Formula, Symmetry, System, Theory, Theoretical band-gap energy [eV]
ordered Hf0.25Ti0.75H2, "I4/mmm, #139", -, DFT (LDA), 0.00
PdRh3, Pm-3m, -, revPBE, 0.00
smithsonite (ZnCO3), -, -, GLLB-SC, 6.45
CaMg2Sb2, "P-3m1, #164", "-1.5% (0001) biaxial strain, out-of-plane dimension fixed", PBE0@PBE, 2.09